First-principles data

We ran r2SCAN on Mg7Sn [I4/mmm] and found that its L* (CIELAB colour) is 93, its CIELAB red-green coordinate a* is 0.00, its CIE 1976 b* coordinate is 0.00 and its colour coordinate C* (CIELAB) is 0.00.

When Pd8AuGa2 [C2/m] is calculated with r2SCAN, the average Pd Bader charge is -0.16 e, the average Au Bader charge is -0.20 e and the average Ga Bader charge is 0.73 e.

We ran r2SCAN on YZrCu2Ga2 [P-6m2] and found that its logarithmic derivative of the magnetic moment with respect to volume is 0.25 and its B is 102 GPa.

We ran r²SCAN + spin-orbit coupling on CoCu2Al3 [P4/mmm] and found that its net spin magnetization is 0.11 T.